monoclinic SnNa₅As₃ (space group No. 14) was studied in r2SCAN shifted to the HSE06 gap, where its computed energy difference ΔE (absorption onset minus band gap) equals 0.14 eV, its photon energy hν at the 10 per micron onset of direct absorption equals 1.82 eV, its direct-transition absorption coefficient α(589 nm) equals 18 per μm and its ideal PCE at 0.5 μm absorber thickness (direct transitions only) equals 28.9 %.
Within r2SCAN, hexagonal ScBeLa₃S₇ (space group No. 173) is found to have a Pugh's ductility index (B/G) of 1.76, a longitudinal sound velocity of 4.91 km/s, a shear wave velocity of 2.79 km/s, an average elastic wave velocity v_m of 3.10 km/s, a Debye temperature T_D of 324 K and a minimum lattice thermal conductivity κ_min of 0.72 W/m·K.
monoclinic GaRh₄V₃ (space group No. 4) was studied in r2SCAN, where its mean Bader charge on vanadium atoms equals 1.14 e, its mean Bader charge on rhodium atoms equals -0.95 e and its mean Bader charge on gallium atoms equals 0.37 e.
Within r2SCAN with spin–orbit coupling, trigonal InYCaBr₆ (space group No. 163) is found to have an energy separation of the spin-split valence bands of 0.00 meV, a spin-splitting coefficient α_VB of 0.00 eV Å, a conduction-band spin splitting Δ_c of 0.00 meV and a linear spin-splitting coefficient of the conduction band of 0.00 eV Å.
Within r2SCAN+rVV10, C14H2F10N2 (space group P21/c) is found to have a C 2p electron count per atom (filled states) of 2.3, a normalized first moment of the occupied C 2p projected density of states about the VBM of -5.85 eV, a H 1s electron count per atom (filled states) of 0.7, a normalized first moment of the occupied H 1s projected density of states about the VBM of -5.92 eV, a N 2p electron count per atom (filled states) of 3.3 and a normalized first moment of the occupied N 2p projected density of states about the VBM of -3.49 eV.
Within HSE06, monoclinic trirutile Ta₂CrO₆ is found to have a computed E_g^dir of 1.59 eV and a computed band gap including spin-orbit coupling of 1.37 eV.
Within r2SCAN+rVV10, monoclinic C₆H₁₆Cl₂GeP₂ (space group No. 15) is found to have a mean Bader charge on germanium atoms of 0.74 e, a mean Bader charge on carbon atoms of -0.69 e, a mean Bader charge on phosphorus atoms of 1.80 e, a mean Bader charge on hydrogen atoms of 0.08 e and a mean Bader charge on chlorine atoms of -0.72 e.
monoclinic C₉H₂₁AuBr₅P (space group No. 9) was studied in r2SCAN+rVV10, where its electron effective mass m_n* (density of states) equals 9.4 m_e, its conduction-band effective DOS at 300 K equals 7.3e+20 cm^-3, its ΔE to next CB equals 0.00 eV, its hole effective mass m_p* equals 12 m_e, its hole density-of-states effective mass equals 8.0 m_e and its effective density of states in the valence band at 300 K equals 5.7e+20 cm^-3.
Within r2SCAN+rVV10, orthorhombic C₄H₆AgN₃O₅ (space group No. 62) is found to have a minimum nitrogen–hydrogen bond distance d_min of 1.02 Å, a minimum carbon–hydrogen bond distance d_min of 1.09 Å, a minimum carbon–oxygen bond distance d_min of 1.25 Å, a minimum oxygen–nitrogen bond distance d_min of 1.25 Å and a minimum silver–oxygen bond distance d_min of 2.34 Å.
Within r2SCAN+rVV10, triclinic Na₂Mg(SO₄)₂·16H₂O (space group No. 2) is found to have an electron effective mass m_n* (density of states) of 0.55 m_e, a conduction-band effective DOS at 300 K of 1e+19 cm^-3, a ΔE to next CB of 0.56 eV, a hole density-of-states effective mass of 29 m_e, an effective density of states in the valence band at 300 K of 3.9e+21 cm^-3 and a VB1–VB2 splitting of 0.00 eV.
Within r2SCAN+rVV10, rhombohedral PuTl₃Na₃Br₈ (space group No. 166) is found to have an absolute value of the spin moment μ_S at the Pu site (SOC included) of 5.18 μB.
orthorhombic ZrScGe₄ (space group No. 38) was studied in r2SCAN, where its mean Sc Bader volume equals 11.2 Å3, its mean Zr Bader volume equals 14.6 Å3 and its mean Ge Bader volume equals 21.0 Å3.
Within r2SCAN, monoclinic Ru₂Y₂Si₂C (space group No. 12) is found to have a minimum ruthenium–carbon bond distance d_min of 1.88 Å, a minimum ruthenium–silicon bond distance d_min of 2.37 Å and a minimum yttrium–carbon bond distance d_min of 2.63 Å.
tetragonal Al₂MnTi₅ (space group No. 139) was studied in r2SCAN, where its volume-normalized absorption cross section of a small nanosphere in water (400–700 nm) equals 12 μm²/μm³ and its volume-normalized absorption cross section of a small nanosphere in water (700–1350 nm) equals 4.1 μm²/μm³.
cubic PdNi₆Sc₁₂ (space group No. 204) was studied in r2SCAN, where its PDOS(E_F) of scandium 3d orbitals per eV per atom of Sc equals 0.98, its PDOS(E_F) of nickel 3d orbitals per eV per atom of Ni equals 0.33 and its PDOS(E_F) of palladium 4d orbitals per eV per atom of Pd equals 0.049.
triclinic C₁₆H₁₆Cl₂N₄ (space group No. 2) was studied in HSE06, where its computed E_g^dir equals 3.68 eV and its computed band gap including spin-orbit coupling equals 3.68 eV.
LiBiSeS (space group R3m) was studied in r2SCAN, where its r2SCAN E_g w/o SOC equals 1.60 eV.
tetragonal AgY₂Sb₄ (space group No. 115) was studied in r2SCAN+rVV10, where its mean Y Bader volume equals 16.6 Å3, its mean Ag Bader volume equals 22.4 Å3 and its mean Sb Bader volume equals 32.1 Å3.
Within r2SCAN, rhombohedral Ga₂Fe₂V₃ (space group No. 166) is found to have a minimum vanadium–iron bond distance d_min of 2.39 Å and a minimum iron–gallium bond distance d_min of 2.51 Å.
Within r2SCAN shifted to the HSE06 gap, Tl2CaOsO6 (space group C2/m) is found to have a n_∞ of 3.01, an electronic contribution to the dielectric constant of 9.06, a real part of the complex refractive index at 589 nm of 4.70, a birefringence in the long-wavelength limit of 0.047, a birefringence at a wavelength of 589 nm of 0.138 and a photon energy hν at the 1 per micron onset of direct absorption of 1.87 eV.
Within r2SCAN, orthorhombic Be₂MgH₆ (space group No. 72) is found to have a minimum beryllium–hydrogen bond distance d_min of 1.41 Å and a minimum magnesium–hydrogen bond distance d_min of 1.81 Å.
BaSrAuGe3 (space group Fmmm) was studied in r2SCAN, where its E_f equals -0.7 eV/atom.
triclinic Cu₆OF₁₁ (space group No. 1) was studied in r2SCAN, where its Cu 3d electron count per atom (filled states) equals 9.1, its occupied Cu 3d band center relative to the Fermi level equals -2.32 eV, its O 2p electron count per atom (filled states) equals 4.9, its occupied O 2p band center relative to the Fermi level equals -2.59 eV, its F 2p electron count per atom (filled states) equals 5.7 and its occupied F 2p band center relative to the Fermi level equals -4.56 eV.
Within r2SCAN, orthorhombic K₂SbSO₄F₃ (space group No. 19) is found to have a K 3p electron count per atom (filled states) of 6.0, a normalized first moment of the occupied K 3p projected density of states about the VBM of -11.00 eV, a Sb 5s electron count per atom (filled states) of 1.6, a normalized first moment of the occupied Sb 5s projected density of states about the VBM of -5.24 eV, a Sb 5p electron count per atom (filled states) of 1.3 and a normalized first moment of the occupied Sb 5p projected density of states about the VBM of -3.75 eV.
orthorhombic Ga₂VTi₃ (space group No. 65) was studied in r2SCAN, where its EFG V_zz (V) equals -1.07 ×10²¹ V/m², its vanadium electric field gradient (EFG) asymmetry parameter equals 0.78, its magnitude of the V quadrupole coupling constant equals 1.35 MHz, its highest nuclear quadrupole resonance frequency of vanadium equals 0.270 MHz, its EFG V_zz (Ga) equals 1.64 ×10²¹ V/m² and its gallium electric field gradient (EFG) asymmetry parameter equals 0.01.
Within r2SCAN, Sc5HfC4 (space group C2/m) is found to have a saturation magnetic polarisation J_s of 0.081 T and a degree of spin polarisation at the Fermi energy of -33 %.
V6Mn5Fe (space group Immm) was studied in r2SCAN, where its ħω_p equals 4.10 eV, its Fermi-surface rms average of v_F equals 3.59 ×10⁵ m/s, its product of resistivity and mean free path equals 12.0 ×10⁻¹⁶ Ω m², its smallest principal plasma frequency equals 4.02 eV, its maximum plasma frequency equals 4.19 eV and its best-axis ρλ equals 11.3 ×10⁻¹⁶ Ω m².
Within r2SCAN+U+rVV10, monoclinic VAgTl₂Cl₆ (space group No. 12) is found to have a cell volume per atom of 26 A^3/atom.
Within r2SCAN, tetragonal PtLaCa (space group No. 123) is found to have a mean Bader charge on calcium atoms of 1.11 e, a mean Bader charge on lanthanum atoms of 1.21 e and a mean Bader charge on platinum atoms of -2.32 e.
orthorhombic ZnCa₃O₄ (space group No. 31) was studied in r2SCAN, where its mean Bader charge on calcium atoms equals 1.53 e, its mean Bader charge on zinc atoms equals 1.23 e and its mean Bader charge on oxygen atoms equals -1.45 e.
YCoB2 (space group Pnma) was studied in r2SCAN, where its VB1–VB2 splitting in the spin channel of the VBM equals 0.15 eV.
Within r2SCAN, hexagonal Rh₆Ge₂Si (space group No. 189) is found to have a ρλ along the worst axis of 26.1 ×10⁻¹⁶ Ω m².